[PBE0] Ca12Sn2SiGeO4 (Pmm2) (remark: doubtful: it includes the strain energy of another functional's geometry): energy of mixing from Ca6SnGeO2 and Ca6SnSiO2 in the Pmma structure = 0.002 meV/atom